Calculated properties

## Pd(111) on SnO2(110)
r2SCAN+rVV10 results
metal–substrate distance: 1.72 Å